Relaxed structures from a DFT study of Al(N(CH3)2)I adsorbed on Al/Cu-terminated θ-CuAl2(101)

They can include metastable forms and reference structures, such as a clean host or a free molecule. Learned potentials proposed many of the starting structures, and made any amorphous part.

A slab (Al49C2Cu24H6IN), relaxed in rev-vdW-DF2 with the first 30 atoms held:
83
Lattice="12.0884 0 0 -3.0221 11.6434 0 0 0 22.5" pbc="T T F"
Al 3.979 2.763 6
Al 10.023 2.763 6
Al 0.957 6.644 6
Al 7.001 6.644 6
Al -2.065 10.525 6
Al 3.979 10.525 6
Cu 0 1.254 6.348
Cu 6.044 1.254 6.348
Cu 3.022 5.135 6.348
Cu 9.066 5.135 6.348
Cu 0 9.016 6.348
Cu 6.044 9.016 6.348
Al 0.957 3.626 6.696
Al 7.001 3.626 6.696
Al 3.979 7.507 6.696
Al 10.023 7.507 6.696
Al 0.957 11.388 6.696
Al 7.001 11.388 6.696
Al 2.065 1.235 7.896
Al 8.11 1.235 7.896
Al -0.957 5.116 7.896
Al 5.088 5.116 7.896
Al 2.065 8.997 7.896
Al 8.11 8.997 7.896
Cu 3.022 3.607 8.244
Cu 9.066 3.607 8.244
Cu 0 7.488 8.244
Cu 6.044 7.488 8.244
Cu 3.022 11.369 8.244
Cu 9.066 11.369 8.244
Al 5.081 2.094 8.576
Al 11.106 2.083 8.581
Al 2.033 5.956 8.567
Al 8.096 5.965 8.591
Al -0.958 9.845 8.608
Al 5.049 9.837 8.587
Al 0.962 3.579 9.739
Al 3.994 7.42 9.707
Al 7.006 11.324 9.746
Al 0.971 11.371 9.748
Al 7.025 3.563 9.765
Al 10.036 7.438 9.766
Cu 9.057 2.036 10.14
Cu 2.997 2.055 10.123
Cu 6.035 5.909 10.14
Cu 9.047 9.803 10.144
Cu -0.021 5.909 10.153
Cu 2.989 9.819 10.19
Al 0.923 0.525 10.472
Al 7.012 0.5 10.494
Al 3.989 4.356 10.515
Al 10.025 4.367 10.506
Al 0.959 8.207 10.505
Al 7.035 8.226 10.498
Al 5.04 2.008 11.629
Al 2.019 5.831 11.648
Al 5.069 9.728 11.581
Al -1.023 9.761 11.62
Al 11.058 1.995 11.667
Al 8.065 5.873 11.662
Cu 3.069 8.107 11.939
Cu 2.967 0.448 11.976
Cu 9.08 0.407 12.023
Cu 0.005 4.294 12.042
Cu 6.08 4.297 12.035
Cu 9.093 8.185 12.04
Al 1.628 2.503 12.334
Al 4.694 6.362 12.34
Al 1.61 10.204 12.282
Al 7.699 10.264 12.339
Al 7.717 2.501 12.352
Al -1.375 6.377 12.351
Al 4.11 0.777 13.987
H 3.901 11.294 14.105
N 1.877 10.63 14.217
H 3.698 9.616 14.687
H 0 9.749 14.731
C 3.272 10.633 14.722
H 1.422 8.71 15.041
C 1.045 9.746 15.078
H 3.295 10.996 15.763
H 1.073 10.099 16.122
I 4.164 2.022 16.174

A slab (Al49C2Cu24H6IN), relaxed in rev-vdW-DF2 with the first 30 atoms held:
83
Lattice="12.0884 0 0 -3.0221 11.6434 0 0 0 22.5" pbc="T T F"
Al 3.979 2.763 6
Al 10.023 2.763 6
Al 0.957 6.644 6
Al 7.001 6.644 6
Al -2.065 10.525 6
Al 3.979 10.525 6
Cu 0 1.254 6.348
Cu 6.044 1.254 6.348
Cu 3.022 5.135 6.348
Cu 9.066 5.135 6.348
Cu 0 9.016 6.348
Cu 6.044 9.016 6.348
Al 0.957 3.626 6.696
Al 7.001 3.626 6.696
Al 3.979 7.507 6.696
Al 10.023 7.507 6.696
Al 0.957 11.388 6.696
Al 7.001 11.388 6.696
Al 2.065 1.235 7.896
Al 8.11 1.235 7.896
Al -0.957 5.116 7.896
Al 5.088 5.116 7.896
Al 2.065 8.997 7.896
Al 8.11 8.997 7.896
Cu 3.022 3.607 8.244
Cu 9.066 3.607 8.244
Cu 0 7.488 8.244
Cu 6.044 7.488 8.244
Cu 3.022 11.369 8.244
Cu 9.066 11.369 8.244
Al 5.059 2.075 8.593
Al 11.127 2.095 8.592
Al 2.068 5.96 8.613
Al 8.086 5.959 8.571
Al -0.992 9.843 8.6
Al 5.067 9.84 8.597
Al 7.007 3.572 9.73
Al 10.037 7.437 9.719
Al 7.001 11.36 9.73
Al 0.983 3.56 9.774
Al 3.989 7.452 9.789
Al 0.957 11.326 9.764
Cu 3.014 2.045 10.147
Cu 9.05 2.052 10.137
Cu 0.013 5.91 10.13
Cu 2.988 9.816 10.139
Cu 6.03 5.94 10.154
Cu 9.018 9.827 10.223
Al 7.009 8.286 10.448
Al 0.962 0.508 10.517
Al 6.974 0.548 10.487
Al 10.081 4.342 10.517
Al 0.98 8.246 10.505
Al 3.988 4.414 10.55
Al 8.092 5.832 11.604
Al -0.99 9.738 11.629
Al 5.001 9.803 11.604
Al 5.025 2.022 11.679
Al 11.075 1.961 11.704
Al 2.071 5.909 11.694
Cu 3.046 0.417 12.039
Cu 9.057 0.444 11.994
Cu 0.048 4.304 12.045
Cu 6.079 4.322 12.001
Cu 9.104 8.107 11.97
Cu 3.051 8.191 12.035
Al 7.715 2.539 12.35
Al -1.239 6.454 12.316
Al 1.678 2.509 12.351
Al 5.181 6.928 12.393
Al 1.658 10.26 12.367
Al 7.599 10.276 12.432
Al 7.393 7.678 13.785
N 7.499 9.594 14.305
H -2.465 9.592 14.517
H 5.388 9.757 14.579
C 8.733 9.945 15.06
C 6.319 10.045 15.088
H 8.805 11.039 15.188
H 6.325 11.142 15.202
I 7.919 6.303 15.879
H 8.721 9.469 16.053
H 6.335 9.579 16.087

A slab (Al49C2Cu24H6IN), relaxed in rev-vdW-DF2 with the first 30 atoms held:
83
Lattice="12.0884 0 0 -3.0221 11.6434 0 0 0 22.5" pbc="T T F"
Al 3.979 2.763 6
Al 10.023 2.763 6
Al 0.957 6.644 6
Al 7.001 6.644 6
Al -2.065 10.525 6
Al 3.979 10.525 6
Cu 0 1.254 6.348
Cu 6.044 1.254 6.348
Cu 3.022 5.135 6.348
Cu 9.066 5.135 6.348
Cu 0 9.016 6.348
Cu 6.044 9.016 6.348
Al 0.957 3.626 6.696
Al 7.001 3.626 6.696
Al 3.979 7.507 6.696
Al 10.023 7.507 6.696
Al 0.957 11.388 6.696
Al 7.001 11.388 6.696
Al 2.065 1.235 7.896
Al 8.11 1.235 7.896
Al -0.957 5.116 7.896
Al 5.088 5.116 7.896
Al 2.065 8.997 7.896
Al 8.11 8.997 7.896
Cu 3.022 3.607 8.244
Cu 9.066 3.607 8.244
Cu 0 7.488 8.244
Cu 6.044 7.488 8.244
Cu 3.022 11.369 8.244
Cu 9.066 11.369 8.244
Al 5.056 2.083 8.594
Al 11.12 2.091 8.592
Al 2.056 5.971 8.586
Al 8.089 5.962 8.584
Al -0.987 9.835 8.586
Al 5.073 9.829 8.595
Al 10.039 7.438 9.723
Al 0.966 11.324 9.733
Al 6.979 11.341 9.723
Al 0.975 3.585 9.754
Al 7.009 3.568 9.754
Al 3.997 7.445 9.766
Cu 9.038 2.054 10.127
Cu -0.006 5.924 10.148
Cu 6.038 5.926 10.144
Cu 3.034 9.805 10.138
Cu 2.993 2.045 10.171
Cu 9.041 9.838 10.189
Al 0.963 0.526 10.432
Al 7.021 0.492 10.504
Al 3.985 4.38 10.518
Al 10.02 4.395 10.498
Al 1.018 8.237 10.508
Al 7 8.294 10.544
Al 5.057 1.992 11.633
Al 11.05 2.014 11.629
Al -0.939 9.726 11.572
Al 2.039 5.885 11.656
Al 8.063 5.885 11.653
Al 5.117 9.8 11.699
Cu 3.062 0.392 12.015
Cu 9.085 0.44 12.005
Cu 0.019 4.311 12.028
Cu 6.072 4.302 12.03
Cu 3.086 8.206 12.046
Cu 9.112 8.188 11.964
Al 1.628 2.499 12.328
Al -1.361 6.396 12.332
Al 4.716 6.411 12.338
Al 1.785 10.34 12.332
Al 7.711 2.51 12.354
Al 8.1 10.78 12.373
Al 1.647 0.246 13.912
N 8.94 11.075 14.188
H 9.623 9.053 14.384
H 11.092 1.363 14.529
C 9.003 9.781 14.931
C 11.135 0.373 15.005
H 7.99 9.358 15.045
H 7.082 11.636 15.099
H 9.439 9.936 15.931
H 11.575 0.48 16.01
I 2.745 0.305 16.206

A slab (Al49C2Cu24H6IN), relaxed in rev-vdW-DF2 with the first 30 atoms held:
83
Lattice="12.0884 0 0 -3.0221 11.6434 0 0 0 22.5" pbc="T T F"
Al 3.979 2.763 6
Al 10.023 2.763 6
Al 0.957 6.644 6
Al 7.001 6.644 6
Al -2.065 10.525 6
Al 3.979 10.525 6
Cu 0 1.254 6.348
Cu 6.044 1.254 6.348
Cu 3.022 5.135 6.348
Cu 9.066 5.135 6.348
Cu 0 9.016 6.348
Cu 6.044 9.016 6.348
Al 0.957 3.626 6.696
Al 7.001 3.626 6.696
Al 3.979 7.507 6.696
Al 10.023 7.507 6.696
Al 0.957 11.388 6.696
Al 7.001 11.388 6.696
Al 2.065 1.235 7.896
Al 8.11 1.235 7.896
Al -0.957 5.116 7.896
Al 5.088 5.116 7.896
Al 2.065 8.997 7.896
Al 8.11 8.997 7.896
Cu 3.022 3.607 8.244
Cu 9.066 3.607 8.244
Cu 0 7.488 8.244
Cu 6.044 7.488 8.244
Cu 3.022 11.369 8.244
Cu 9.066 11.369 8.244
Al 5.073 2.08 8.58
Al 11.119 2.084 8.579
Al 2.058 5.96 8.608
Al 8.092 5.97 8.585
Al -0.972 9.844 8.589
Al 5.072 9.847 8.587
Al 7.028 3.56 9.735
Al 3.988 7.475 9.745
Al 7.017 11.321 9.75
Al 0.967 3.562 9.756
Al 10.04 7.449 9.758
Al 0.964 11.328 9.753
Cu 3.008 2.044 10.145
Cu 9.07 2.03 10.141
Cu -0.001 5.922 10.145
Cu 2.996 9.803 10.129
Cu 9.056 9.795 10.139
Cu 6.009 5.933 10.158
Al 0.967 0.485 10.504
Al 7.023 0.451 10.486
Al 3.977 4.389 10.534
Al 10.045 4.369 10.508
Al 0.956 8.263 10.497
Al 7.001 8.259 10.509
Al 5.037 1.939 11.608
Al 11.091 1.991 11.649
Al 8.099 5.906 11.573
Al 2.035 5.906 11.673
Al 5.024 9.739 11.657
Al -1.006 9.753 11.666
Cu 3.033 0.415 12.033
Cu 9.092 0.396 12.025
Cu 6.093 4.234 11.958
Cu 0.031 4.31 12.033
Cu 3.021 8.205 12.008
Cu 9.088 8.189 12.05
Al 7.679 2.412 12.315
Al 1.657 2.506 12.336
Al 1.662 10.279 12.343
Al 7.734 10.294 12.321
Al -1.322 6.416 12.353
Al 4.728 6.498 12.374
Al 6.869 5.227 13.953
N 5.376 6.442 14.287
H 6.539 8.225 14.308
H 4.062 4.807 14.7
C 5.727 7.754 14.884
H 4.853 8.428 14.875
C 4.327 5.791 15.121
H 3.417 6.415 15.147
H 6.066 7.617 15.924
I 8.163 4.781 16.067
H 4.693 5.649 16.151
